First-principles data

r²SCAN predicts that Ba₂Mg₄Ga₃Al in P4̄m2 has a mean Bader charge on barium atoms of 1.16 e, a mean Bader charge on magnesium atoms of 1.30 e, a mean Bader charge on gallium atoms of -2.07 e and a mean Bader charge on aluminum atoms of -1.32 e.
r²SCAN gives Ta₂NbB₆ in P6/mmm a mean Bader charge on tantalum atoms of 1.54 e, a mean Bader charge on niobium atoms of 1.39 e and a mean Bader charge on boron atoms of -0.74 e.